At the r²SCAN level, BaRhZnGa2 (space group P4/mmm, no. 123) shows a mean Bader charge on barium atoms of 1.11 e, a mean Bader charge on rhodium atoms of -1.13 e, a mean Bader charge on zinc atoms of 0.02 e and a mean Bader charge on gallium atoms of 0.00 e.